In2GaAl3N6 in P31m, Zn substituting for In, 1 in 6 | GGA-PBE | cell length a: 5.645 Å | c-axis lattice parameter: 5.352 Å | average bond length at the dopant site (4 nearest neighbors): 2.043 Å | volume change per atom: -1.615 %
Ge6SiC in No. 156, Mn replacing Si (MnSi), 1 in 4 | GGA-PBE | substitution energy: 1.63 eV